{"compound": "V64C15S", "space_group": "I-4m2, #119", "system": "NSP calculation", "method": "DFT-r2SCAN", "formation energy [eV/atom]": -0.2}
{"compound": "Cr3AlB4", "space_group": "Pmmm, #47", "method": "DFT-r2SCAN", "formation energy [eV/atom]": -0.4}